Simulation summary

With PET-OMAD-S (machine-learned potential), we obtain for Al7Pt [P-1] a volume of 15.5 Å³ per atom.

With HSE06, we obtain for beta1-AlCu3 (+1% uniaxial strain along [001]) a computed band gap of 0.00 eV.

Calculations on SnNi [P63/mmc] with r2SCAN+SOC yield a density of states within about 0.2 eV of the Fermi level of 0.499 states/eV per atom and a mean Fermi velocity of 7.327 10⁵ m/s.

With r2SCAN, we obtain for Cu4Si [I4/m] (+1.5% uniaxial strain along [001]) a mean transverse strain of -0.535 %.

With r2SCAN, we obtain for Al4RuTi [Amm2] a resistivity at 300 K of 19.3 μΩ cm.

Calculations on RhV2Si2 [P4/mbm] with HSE06 (remark: doubtful: it includes the strain energy of another functional's geometry) yield a formation energy of -0.67 eV per atom.

Calculations on Pb4SSe2Te [R3m] (at 6 GPa) with LDA yield a lowest optical phonon at the zone centre (negative if imaginary) of 49.47 cm⁻¹.

Calculations on ScSeCl [Pmmn] with LDA (remark: without LO-TO splitting) yield a highest zone-center phonon frequency of 324 cm⁻¹.

Calculations on Cd2Zr2Zn [I4/mmm] (on the lattice of Mg2Zr2Zn) with LDA yield a density of states within about 0.2 eV of the Fermi level of 0.700 states/eV per atom.

Calculations on YSc4N5 [I4/m] with HSE06 (remark: doubtful: it includes the strain energy of another functional's geometry) yield a formation energy of -2.04 eV per atom.

With PET-OMat-S (machine-learned potential), we obtain for RhAl3S6 [R-3] (+0.8% uniaxial strain along [0001]) an energy relative to the unstrained cell of 0.420 meV/atom and a uniaxial stress, positive in tension of 0.891 GPa.

Calculations on Al2Ga3P2Sb3 [R3m] with SevenNet-0 (machine-learned potential) yield a bulk modulus of 53 GPa.

Calculations on CaMnBrCl5 [P1] with rVV10 yield a Poisson's ratio (Hill average) of 0.341.

With PBEsol, we obtain for Zn2MgSSe2 [I-4m2] a lowest optical phonon at the zone centre (negative if imaginary) of 61.30 cm⁻¹, a mean electronic relative permittivity of 6.012 and a long-wavelength refractive index (mean over directions) of 2.452.

Calculations on AuPt5 [P4/mmm] (at 5 GPa) with EAM (force field) (remark: without LO-TO splitting) yield a highest zone-center phonon frequency of 157 cm⁻¹.

Calculations on In2MgBa [Fm-3m] with PBEsol yield a volume of 28.7 Å³ per atom.